Computed values

Q: What does LDA give for C₁₂H₈O₄S₄ (C222₁) (-1.2% biaxial strain in the (001) plane)?
A: The calculated band gap is 1.32 eV.

Q: What does LDA give for Ge2BiSbS6 (Cm)?
A: The calculated band gap is 0.45 eV.

Q: What does OFR2 give for CoFe₃Si₄ (R3) (+1.2% biaxial strain in the (0001) plane)?
A: The calculated band gap is 0.00 eV.

Q: What does HSE06 give for CuVTe₂ (P2₁/m) (spins parallel)?
A: The calculated band gap is 0.00 eV.

Task: estimate the HSE12s result for AsS (Cmc2₁) (at 4.5 GPa).
Answer: calculated band gap 0.00 eV
Measurements on AsS (realgar, P21/c) at ambient pressure find a band gap of 2.5 eV.

Task: estimate the HSE12s result for SrAu2GeS2Se2 (P21212) (P21212 order with 54% unlike pairs) (remark: doubtful: the cells may differ in a second way, such as a distortion that only some of them made, so their differences needn't come from the stated change).
Answer: calculated band gap 2.04 eV

Task: estimate the HSE06 result for Ir₂NpSi₂ (P4/nmm) (+0.75% uniaxial strain along [001]) (remark: not the ground state).
Answer: calculated band gap 0.00 eV

Task: estimate the LDA+U result for CoCaF₆ (R-3m) (on the lattice of BaCoF6).
Answer: calculated band gap 0.80 eV

Q: What does r2SCAN give for In₁₂C₂P₃N (P1) (+2.4% biaxial strain in the (001) plane, other dimensions held)?
A: The calculated band gap is 0.00 eV.

Task: estimate the DD-r²SCANH result for C₆H₄BCl₃N₂Te (C2/m).
Answer: calculated band gap 2.81 eV

Q: What does HSE06 give for PdPtFe₆ (Cm)?
A: The calculated band gap is 0.00 eV.

Task: estimate the HSE06 result for InSc3O6 (Cm).
Answer: calculated band gap 5.21 eV

Q: What does HSEsol give for WSTe (Cm)?
A: The calculated band gap is 0.89 eV.

Q: What does r2SCAN give for hexagonal PdTe (+2.25% shear strain between [1-100] and [0001])?
A: The calculated band gap is 0.00 eV.
Experiment gives unstrained PdTe (NiAs type, P63/mmc) a band gap of 0 eV (a metal, no gap).

Q: What does LDA give for MoY₂Ca₃O₉ (P-3m1)?
A: The calculated band gap is 1.97 eV.

Task: estimate the SCAN result for Sr₂Ca₂SiGe (P-4m2) (at 4.5 GPa).
Answer: calculated band gap 0.47 eV